DFT results

| crystal | symmetry | system | method | longest distance from Ge to its first shell of neighbours [Å] | strain normal to the (001) plane [%] |
|---|---|---|---|---|---|
| Ge1 O8 Si3 | P2/m | biaxial ε∥ = +2%, (001) plane | GGA-PBEsol | 1.931 | -1.830 |